Q: What does HSE06 give for Cs5CuGaSb3 [R3m]?
A: The calculated band gap is 1.08 eV.

Task: estimate the r2SCAN+rVV10 result for In2CrTe6 [P1, no. 1].
Answer: volume 31.9 Å³ per atom

Q: What does r²SCAN give for ScTi2VRu8Ge3As [P4/mmm, no. 123]?
A: The volume is 13.9 Å³ per atom.

Q: What does r2SCAN+rVV10 give for CoTi3Se6S2 [C2/m]?
A: The energy of formation is -1.04 eV per atom.